tetragonal ZrSi₄GeN₈ (space group I4̄), biaxial ε∥ = -1.6%, (001) plane / MACE-MPA-0 (machine-learned potential) / energy relative to the unstrained cell: 2.751 meV/atom / mean in-plane stress, positive in tension: -2.554 GPa